Simulation summary

* Si7GeSn6 (Imm2): DFT-r2SCAN unit-cell edge length a 4.185 Å, lattice constant b 4.205 Å, unit-cell edge length c 41.74 Å
* CdZnTe2 (#115), neutral O interstitial, 32-atom cell: r²SCANh computed largest energy gap near the Fermi level 1.941 eV, computed energy gap between occupied and unoccupied states 1.941 eV
* PtPdNi2Ge4 (Pm): LAK electronic DOS in a window of about ±0.4 eV centered on the Fermi energy 0.315 states/eV per atom
* CsRbCdPb (#40): PET-OMat-S (machine-learned potential) formation energy from the elements -0.18 eV per atom
* La2FeSnO6 (#148): DFT-PBEsol (remark: not the ground state) computed largest energy gap near the Fermi level 0.654 eV, computed energy gap between occupied and unoccupied states 0.079 eV
* BaPbHgO2Br2(010) slab (#8), 8.2 Å film: DFT-HSE06 surface energy γ 0.28 J m⁻²
* TaNbPt4Al10 (#65): DFT-PBEsol polycrystalline transverse sound velocity 2.680 km/s, θD from the mean sound velocity 360.8 K
* BaZn2Bi2(10-11) slab (#164), 3.6 Å film: DFT-HSE06 computed band gap Eg 0.62 eV
* LaCu2InO4 (#164): DFT-PBEsol computed band gap Eg 0.30 eV
* ScFeCo2C (P4/mmm): MACE-MPA-0 (machine-learned potential) arithmetic mean of the Voigt and Reuss shear moduli 74.04 GPa, isotropic Young's modulus in the Voigt–Reuss–Hill (VRH) scheme 192.3 GPa, C11 268.9 GPa, C12 84.73 GPa, C13 105.0 GPa, C33 316.5 GPa
* BaAuGe (#194), In substitutional on Au, 1 in 8: TM (remark: doubtful: it includes the strain energy of another functional's geometry) substitutional energy -0.10 eV
* CsRbBr2F2 (#63): SevenNet-l3i5 (machine-learned potential) polycrystalline transverse sound velocity 1.276 km/s, θD from the mean sound velocity 135.7 K
* BaNi2Ge(11-20) slab (#166), 4.1 Å film: DFT-PBEsol (remark: doubtful) work function φ 3.08 eV
* AgCu2I4 (P-42m), neutral I interstitial, 28-atom cell: GFN1-xTB (tight binding) electronic DOS in a window of about ±0.4 eV centered on the Fermi energy 1.341 states/eV per atom
* SrIn6Ga2 (#123): vdW-DF2 electronic DOS in a window of about ±0.4 eV centered on the Fermi energy 0.448 states/eV per atom
* La6IrCo (#148), Pd substitutional on Co, 1 in 4: MACE-MPA-0 (machine-learned potential) substitutional energy -0.86 eV
* rutile-type iridium dioxide, Y substitutional on Ir, 1 in 8: optB88-vdW (remark: doubtful: it includes the strain energy of another functional's geometry) substitutional energy -5.99 eV
* TiPdGe(11-20) slab (#187), 8.5 Å film: r²SCAN+rVV10 work function φ 4.47 eV
* TiPtPdAu (#119): mBEEF electronic DOS in a window of about ±0.2 eV centered on the Fermi energy 0.371 states/eV per atom, average Fermi velocity 5.050 10⁵ m/s
* BaCaS2(11-20) slab (#194), 8.3 Å film: HISS valence band maximum below the vacuum level 4.86 eV
* Ba5Ca (P-62m): DFT (LDA) volume 50.6 Å3/atom
* Ti3MoC3N(11-20) slab (#160), 6.0 Å film: r²SCAN+SOC work function φ 3.77 eV
* La3Co3Sb (#176): DFT-PBEsol formation energy from the elements -0.34 eV per atom
* NbSnS3Se (#156), P substitutional on S (site 6 of 6), 1 in 18: r²SCAN+D3(BJ)+SOC electronic DOS in a window of about ±0.4 eV centered on the Fermi energy 0.328 states/eV per atom